First-principles data

rock salt indium phosphide by DFT-r2SCAN -> unscreened plasma energy of free electrons 6.16 eV, lowest plasmon 1.41 eV, width of clear window above plasmon 0.36 eV, sunlight absorbed by an opaque piece 43 %, daylight through a 10 nm film 20 %, mean interband ε2 from 800 to 2500 nm 0.74
C5H6ClNO5 (P-1) by r2SCAN+rVV10 -> electrons per atom (filled shells, N 2p) 3.4, band centre from the valence band top (filled shells, N 2p) -6.94 eV, electrons per atom (filled shells, Cl 3p) 1.4, band centre from the valence band top (filled shells, Cl 3p) -7.98 eV
ordered AgIn0.5Ga0.5O2 (P-3m1) by DFT-r2SCAN -> electrons per atom (filled shells, Ga 4s) 0.6, band centre from the valence band top (filled shells, Ga 4s) -6.34 eV, electrons per atom (filled shells, Ga 4p) 0.8, band centre from the valence band top (filled shells, Ga 4p) -4.25 eV, electrons per atom (filled shells, O 2p) 5.0, band centre from the valence band top (filled shells, O 2p) -3.35 eV
CsCaBi (P4/nmm) by DFT-HSE06 -> calculated band gap 1.65 eV
CaSi(PO4)2 (C2/m) by DFT-r2SCAN -> bulk modulus 102 GPa
FeAuF6 (R-3) by r2SCAN+U shifted to the HSE06 gap -> refractive index at 589 nm (across c) 1.90, refractive index at 589 nm (along c) 1.96
Sr2Ni2Ir (Immm) by DFT-r2SCAN -> nearest neighbours (Ni–Ni) 2.39 Å, nearest neighbours (Ni–Ir) 2.46 Å, nearest neighbours (Sr–Ni) 3.12 Å
Ca2Pd3ZnAl4 (P-4m2) by DFT-r2SCAN (remark: metallic, and in good metals electrons carry most of the heat) -> bulk over shear modulus 4.60, longitudinal sound speed 4.72 km/s, transverse sound speed 1.94 km/s, mean sound speed 2.19 km/s, Debye temperature 245 K, minimum lattice thermal conductivity 0.67 W/(m K)
Y3Pd5 (Cmcm) by DFT-r2SCAN -> mean Bader charge (Y) 1.73 e, mean Bader charge (Pd) -1.04 e
Sr4RhSn (C2/c) by DFT-r2SCAN -> mean Bader charge (Sr) 1.14 e, mean Bader charge (Rh) -2.08 e, mean Bader charge (Sn) -2.48 e
Eu4P2I3 (P-3m1) by r2SCAN+rVV10 -> mean Bader basin volume (Eu) 20.9 Å³, mean Bader basin volume (P) 35.8 Å³, mean Bader basin volume (I) 47.5 Å³
La6MgTe8 (Fm-3m) by r2SCAN+rVV10 -> colour CIELAB (L*) 47, colour CIELAB (a*) 4, colour CIELAB (b*) -15, colour CIELAB (C*) 15
YMn4Al8 (I4/mmm) by DFT-r2SCAN -> shear modulus 83.0 GPa, Young's modulus 193 GPa, Poisson ratio 0.16, density 4.33 g/cm³, hydrostatic bulk modulus 95.7 GPa, universal anisotropy index 0.10
Y12Al7As (I4/mcm) by DFT-r2SCAN -> formation energy -0.53 eV per atom
LiTlMgF6 (P42nm) by DFT-r2SCAN -> electron effective mass 0.76 electron masses
Ca3Ni4Ge4 (I-43m) by DFT-r2SCAN -> mean Bader basin volume (Ca) 13.9 Å³, mean Bader basin volume (Ni) 14.9 Å³, mean Bader basin volume (Ge) 23.1 Å³
Rb2UPu2Se6 (C2/m) by r2SCAN+rVV10 -> sizes of spin moments (with spin-orbit coupling, U) 1.92 μB, sizes of spin moments (with spin-orbit coupling, Pu) 4.63 μB, net spin moment (with spin-orbit coupling) 11.61 μB per formula unit
YbPd2Si2 (I4/mmm) by DFT-r2SCAN -> interband ε2 (0.5 eV) 74, interband ε2 (0.75 eV) 47, interband ε2 (1 eV) 38, interband ε2 (1.25 eV) 26, interband ε2 (1.5 eV) 18, interband ε2 (2 eV) 12
Hf2VB6 (P6/mmm) by DFT-r2SCAN -> resistivity times mean free path along worst axis 22.6 ×10⁻¹⁶ Ω m²
AgZn3Ga12 (C2/m) by DFT-r2SCAN -> formation energy 0.12 eV per atom
Ba2BiCu3O6 (P4/mmm) by DFT-r2SCAN -> calculated band gap with spin-orbit coupling 0.00 eV
UPtAl (P-62m) by DFT-r2SCAN -> density 12.8 g/cm³
RbNbBr3Cl3 (R3m) by r2SCAN+rVV10 -> formation energy -1.53 eV per atom
C5H9NS2 (P-1) by r2SCAN+rVV10 -> electron mass (at 7° from the normal to the bc plane) 1.1 m_e, electron mass (at 14° from c) 2.3 m_e, electron mass (at 11° from b) 3.4 m_e
KCr5S8 (C2/m) by DFT-HSE06 -> calculated least direct gap 2.18 eV
NiIr2Pt (I-4m2) by DFT-r2SCAN -> magnetisation 0.22 T, spin polarisation at Fermi level -17 %
Rb2Li2HfSe4 (C2/m) by r2SCAN+rVV10 -> electrons per atom (filled shells, Rb 4p) 6.0, band centre from the valence band top (filled shells, Rb 4p) -10.82 eV, electrons per atom (filled shells, Hf 5d) 2.6, electrons per atom (filled shells, Se 4p) 5.0, band centre from the valence band top (filled shells, Se 4p) -1.83 eV
Ni5GeTe2 (I4/mmm) by r2SCAN+rVV10 -> formation energy -0.26 eV per atom
La2PdInO6 (P21/c) by DFT-r2SCAN -> formation energy -2.43 eV per atom
ScFe4P12 (Im-3) by DFT-r2SCAN -> states at the Fermi level 0.37 per eV per atom
C10H18CdN4O8 (C2/m) by r2SCAN+rVV10 -> elastic constant (C44) 3.8 GPa, elastic constant (C55) 25.3 GPa, elastic constant (C66) 0.9 GPa, elastic constant (C15) 1.8 GPa, elastic constant (C25) 0.7 GPa, elastic constant (C35) -9.0 GPa
K2NaScBr6 (P21/c) by r2SCAN+rVV10 -> field gradient Vzz (K) -0.66 ×10²¹ V/m², field gradient's asymmetry (K) 0.13, quadrupole coupling size (K) 0.969 MHz, highest NQR line (K) 0.486 MHz, field gradient Vzz (Na) 0.154 ×10²¹ V/m², field gradient's asymmetry (Na) 0.80